Q: What does HSE06 give for a B–Mg defect pair (B_C–Mg_Si) in 4H-silicon carbide (4H polytype, charge 0, spin 1/2, on the hexagonal site of Si and the quasi-cubic site of C, about C1 symmetry, nucleus: Mg with 3 C at 2.05 to 2.15 Å and 1 B at 2.29 Å, part of the defect, 2.15 Å from the atom with the most spin) (remark: this charge is never the stable one)?
A: The ²⁵Mg nuclear quadrupole coupling constant is -22.0 MHz, the η_EFG is 0.85, the integrated spin magnetization in the atom's Voronoi volume is 0.041 electrons, the s-projected spin magnetization within the atom's PAW sphere is -0.005 electrons, the spin-up minus spin-down p occupation in the atom's PAW sphere is 0.016 electrons and the Nd↑ − Nd↓ in the atom's PAW sphere is 0.007 electrons.

Q: What does r²SCAN with semicore states give for an O atom (bonded to 3 In at 2.05 to 2.09 Å) in amorphous InGaO_x (In/Ga = 1/2) (defect-free, quenched sample 4) (remark: such values missed their lab check; a learned potential made the glass)?
A: The nuclear quadrupole coupling constant C_Q of ¹⁷O is 4.26 MHz.

Task: estimate the ωB97M-V//ωB97X-D3(BJ) result for the gas-phase dissociative electron attachment e⁻ + VEt4 → VEt3⁻ (rearranged) + C2H5 (remark: not checked against measurements).
Answer: 0 K thermochemical limit for the reaction 1.04 eV

Task: estimate the r²SCAN ΔSCF on r²SCAN+rVV10 geometries result for an O atom (bonded to H and C, and to Ga of the surface; donating an H bond to O) of intact adsorbed MeOH on bare (010)-oriented β-Ga2O3 surface (coverage 0.73 per nm²) (remark: its lab check passed, but had no case like this; the surface is metastable, as it has a lower form).
Answer: binding energy Eb of the oxygen 1s level with respect to the vacuum level of the surface without adsorbates (calibrated to one measured line) 539.00 eV, O 1s relative binding energy (substrate line set to zero) 2.66 eV, initial-state contribution to the substrate-referenced oxygen 1s binding-energy shift 1.62 eV and final-state (screening) contribution to the O 1s binding energy shift from the substrate line 1.04 eV

Task: estimate the LAK on r²SCAN geometries result for an O atom (bonded to 1 Ga and 3 Zn; 3.53 Å from the defect) at an O vacancy with one H 2.3 Å away (charge -1; as H on metal; the missing O was bonded to 1 Ga and 3 Zn; the metals nearest to the vacant site are Zn at 1.3 Å, Ga at 1.5 Å, Zn at 2.0 Å, Zn at 2.4 Å and Zn at 3.5 Å) in amorphous Ga-Zn oxide (Ga:Zn = 1:5) (remark: such values missed their lab check; a learned potential made the glass; metals trap two of the electrons, and in HSE06 such forms are almost never as stable as charge +1).
Answer: nuclear quadrupole coupling constant C_Q of ¹⁷O 1.76 MHz

Q: What does PBEsol give for polar orthorhombic (Pca21) ZrO2 with N on 1.56% of the anion sites and Cl on 1.56% of the anion sites (stress-free, Zr32O62NCl cell) (remark: not checked against measurements)?
A: The bulk modulus (Voigt–Reuss–Hill average) is 202 GPa and the shear modulus G (VRH) is 100 GPa.

Q: What does HSE06 give for P diffusing interstitially in cubic boron arsenide (path: the lowest for long-range travel, charge +1) (remark: not checked against measurements)?
A: The activation barrier for hopping is 1.29 eV.

Q: What does PBEsol ΔSCF on r²SCAN+rVV10 geometries give for a C atom (bonded to 3 H and O; C-O 1.48 Å) of intact adsorbed SiPh(OMe)3 on SiO2 (amorphous, dried, strained and exposed Si, free OH: 1.4/nm²) (coverage 0.69 per nm²) (remark: not checked against measurements; one small patch, and a learned potential made the glass; the surface is metastable, as it has a lower form; at best metastable, as a reacted form is lower)?
A: The core-level C 1s binding-energy shift (relative to C bonded to 3 H and O in gaseous SiPh(OMe)3, 1.42 Å from its heavy neighbour) is 0.72 eV.